Computed values

Q: What does PBE+D3(BJ) give for NbMoS4 (No. 51)?
A: The cell volume per atom is 17.9 Å^3/atom.

Task: estimate the revPBE result for neutral antisite S on the Pt sublattice in a sheet of platinum disulfide (36-atom cell, Pt-rich) (remark: doubtful: it includes the strain energy of another functional's geometry).
Answer: formation enthalpy 3.24 eV

Task: estimate the r2SCAN meta-GGA result for Rb5Ca2As3 (No. 139).
Answer: hole eff. mass (directional harmonic avg.) 0.641 m_0, shear modulus (VRH average) 12.88 GPa, E_VRH 32.09 GPa, C11 41.15 GPa, C12 14.26 GPa and C13 10.80 GPa

Q: What does r2SCAN meta-GGA give for zinc blende aluminum nitride (remark: doubtful: it includes the strain energy of another functional's geometry)?
A: The E_form is -1.67 eV per atom.
Experimentally, AlN (P63mc) has a formation enthalpy of -76.1 kcal/mol (298 K, dissociation pressure).